Ta3NbN4O4 (Cm)
functional: AM05
calculated band-gap energy: 1.93 eV

BaSnO3 (C2/m)
functional: hybrid DFT (HSE06)
calculated band-gap energy: 3.83 eV
experiment: BaSnO3 (phase not stated): band gap = 2.99 eV (single crystal, 297 K, indirect, undoped, extrapolated absorption edge, optical absorption)